compound, symmetry, case, method, remark, result
the reaction SiH4* + F* → SiH3* + HF* on Si-terminated hexagonal MoSi2(10-11), -, -, RPBE//rev-vdW-DF2, not checked against measurements, reaction energy (each species adsorbed separately) 0.53 eV
cubic InP, No. 216, "C_In at the (111) CTB, rotation twin, q = +1", PBEsol on rescaled r2SCAN geometries (VASP), not checked against measurements; uncertain by about 0.005 eV from the potential step across the fault, "segregation energy (on the site nearest the fault plane, negative if bound, from the side of the polar fault on which the guest's energy is lower) 0.042 eV; segregation energy (on the lowest site near the fault, negative if bound, from the side of the polar fault on which the guest's energy is lower) -0.040 eV"
amorphous indium gallium zinc oxide with an atomic ratio of In:Ga:Zn = 3:1:2, -, "In atom (neighbours O at 2.06, 2.11, 2.15, 2.22 and 2.25 Å; nearest metal Zn at 3.21 Å), sample 5, generated by quenching, no defect introduced", r²SCAN, not checked against measurements; a learned potential made the glass, initial-state In 1s binding-energy shift (relative to its element's mean in the defect-free film) 0.20 eV
dissociation of adsorbed cyclo[CCH(O)CH₂CH₂CCHCH₂CH₂] into cyclo[CCH(O)CH₂CH₂CCHCH₂CH]* and H* on Rh(211), -, -, rev-vdW-DF2, -, C-H distance in the transition state (breaking bond) 1.52 Å; magnitude of the transition state's imaginary frequency (rigid slab) 833 cm-1; net Bader charge on the adsorbate in the transition state -0.80 e; zero-point correction to the forward barrier -0.13 eV